1. KSe8 (space group I-4m2, no. 119): MS-B86bl heat of formation -0.1 eV atom⁻¹